Computed values

Calculations on an In atom (bonded to 6 O; 3.52 Å from the defect) at interstitial H (charge -1; as H on metal; nearest metals Zn at 1.7 Å, Zn at 1.7 Å, Ga at 2.2 Å, In at 2.8 Å and In at 3.0 Å) in InGaZnO4 in the amorphous state with r2SCAN (remark: such values missed their lab check, which had only other elements; a learned potential made the glass; usually not the lowest form at this charge; the sign means little, as η is near 1) yield a quadrupole coupling constant C_Q of ¹¹⁵In of -107 MHz and an EFG asymmetry parameter η of 0.99.
With HSE06 + transition-state theory with a kT/h prefactor, we obtain for a Si dangling bond (backed by two O and one Si) near the interface of SiO2 on Si(001) (model 2) (0.9 Å into the amorphous SiO2 from interface 1, total charge 0, reaction: Si-H + H2O → Si-OH + H2) (remark: one path at one site in one model; not checked against measurements) a log10 k_f (k_f in s⁻¹, ZPE-corrected) at 125 °C of -5.0 and a log10 k_f (k_f in s⁻¹, ZPE-corrected) at 400 °C of 2.5.